Calculated properties

r2SCAN predicts that Hf3Ti5Si8 [Pm] has a density of states within about 0.4 eV of the Fermi level of 0.341 states/eV per atom.
PBEsol predicts that a neutral Hf-on-Ni antisite defect in Ni4ZrHf [F-43m, No. 216] (24-atom cell) has a density of states within about 0.4 eV of the Fermi level of 0.897 states/eV per atom.
PBEsol predicts that a neutral P monovacancy in RhLa6P2S3 [C2/m, No. 12] (36-atom cell) has a density of states within about 0.4 eV of the Fermi level of 0.569 states/eV per atom.
r2SCAN predicts that InB3P2As2 [Amm2] (remark: doubtful: the average over energy may be far from the value at the Fermi level itself, and can even change the other way) has a density of states within about 0.4 eV of the Fermi level of 0.038 states/eV per atom.
optB86b-vdW predicts that Pd4Hf3Mg [P4/mmm, No. 123] has a density of states within about 0.4 eV of the Fermi level of 0.829 states/eV per atom.
r²SCAN+SOC predicts that As substituting for Cu in Cu2Al3 [P-3m1] (1 in 12) has a density of states within about 0.4 eV of the Fermi level of 0.252 states/eV per atom.
r²SCAN+SOC gives a neutral C interstitial in CuRh2Zr [P4/mmm, No. 123] (32-atom cell) a density of states within about 0.4 eV of the Fermi level of 0.377 states/eV per atom.
PBEsol gives B8 aluminium phosphide a density of states within about 0.4 eV of the Fermi level of 0.192 states/eV per atom.
PBEsol predicts that Zn2AgY3Mg3 [P31m, No. 157] has a density of states within about 0.4 eV of the Fermi level of 0.861 states/eV per atom.
r2SCAN gives GaFe8Hf3 [Cm, No. 8] a density of states within about 0.4 eV of the Fermi level of 0.605 states/eV per atom, a spin polarisation near the Fermi level of -18.43 % and a largest spin moment on one atom of 2.422 μB.
v2-sregTM predicts that a neutral C monovacancy (site 2 of 3) in Ge4Si5C3 [P3m1, No. 156] (36-atom cell) has a density of states within about 0.4 eV of the Fermi level of 0.245 states/eV per atom.
EV93 gives Hf on the Zr site in Co2ZrY [P4/mmm, No. 123] (1 in 8) a density of states within about 0.4 eV of the Fermi level of 0.544 states/eV per atom, a spin polarisation near the Fermi level of 29.65 %, a net spin moment of the cell of 10.38 μB and a largest spin moment on one atom of 1.137 μB.
rVV10 predicts that Sn4NbS8Se2 [P-3m1, No. 164] has a density of states within about 0.4 eV of the Fermi level of 0.223 states/eV per atom.
PBEsol gives a neutral Se interstitial in Ni5PtSe8 [I-4m2, No. 119] (28-atom cell) a density of states within about 0.4 eV of the Fermi level of 0.627 states/eV per atom.
mBEEF gives MoW2NbSe8 [Cm, No. 8] a density of states within about 0.4 eV of the Fermi level of 0.276 states/eV per atom.
OFR2 gives Ga on the Zr site in B1 zirconium monocarbide (1 in 16) a density of states within about 0.4 eV of the Fermi level of 0.232 states/eV per atom.
HSE06 gives a neutral Ir monovacancy (next to 10 Ir and 2 V) in Ir7V [Fm-3m, No. 225] (32-atom cell) a density of states within about 0.4 eV of the Fermi level of 0.645 states/eV per atom.
LDA gives a neutral Mg interstitial in MgYZn4 [P6/mmm] (36-atom cell) a density of states within about 0.4 eV of the Fermi level of 0.471 states/eV per atom.
AM05 gives TiHf19N8 [P1, No. 1] a density of states within about 0.4 eV of the Fermi level of 0.591 states/eV per atom.
r²SCAN+SOC predicts that Sn4AgPd [P4/mmm, No. 123] (remark: doubtful) has a density of states within about 0.4 eV of the Fermi level of 0.450 states/eV per atom.
r2SCAN predicts that BiInMg [Pnma, No. 62] (remark: doubtful) has a density of states within about 0.4 eV of the Fermi level of 0.212 states/eV per atom.
TM predicts that Al5NiTi [R3m, No. 160] has a density of states within about 0.4 eV of the Fermi level of 0.529 states/eV per atom.
HSE06+D3(BJ) predicts that Zr3Se2Te4 [P-3m1, No. 164] has a density of states within about 0.4 eV of the Fermi level of 0.202 states/eV per atom.
r2SCAN predicts that a neutral O interstitial in europium dicarbide [I4/mmm, No. 139] (24-atom cell) has a density of states within about 0.4 eV of the Fermi level of 1.754 states/eV per atom, a spin polarisation near the Fermi level of 94.03 %, a net spin moment of the cell of 54.96 μB and a largest spin moment on one atom of 6.657 μB.